Simulation summary

Ta2Si in I4/mcm, off-center N on Si's site | RPBE + defect scattering theory (remark: not checked against measurements; spin-orbit coupling would change it) | Δρ_0,avg/c in the dilute limit 37.7 μΩ cm per at.%